At the r2SCAN meta-GGA level, HgIn2S4 (Fd-3m) (remark: doubtful: it includes the strain energy of another functional's geometry) shows a formation energy of -0.64 eV per atom.
According to DFT-LDA, LaBi2RuO6 (R3) (remark: doubtful: it includes the strain energy of another functional's geometry) has a formation energy of -1.76 eV per atom.
According to PET-OMAD-S+D3(BJ) (machine-learned potential), YSc4N5 (Immm) has a formation energy of -2.15 eV per atom.
According to MACE-MPA-0 (machine-learned potential), ZrHfO₄ (P2₁/m) has a formation energy of -3.61 eV per atom.
At the r²SCAN+D3(BJ) level, In₅NP₃As (Imm2) shows a formation energy of -0.23 eV per atom.
At the SevenNet-l3i5 (machine-learned potential) level, CoNiGe₂Si₂ (R3̄m) shows a formation energy of -0.33 eV per atom.
According to DFT (PBE), PbFeO₂ (P4/mmm) has a formation energy of -0.94 eV per atom.
According to optB86b-vdW, Co₂Ni₂GeSi₃ (Pm) has a formation energy of -0.46 eV per atom.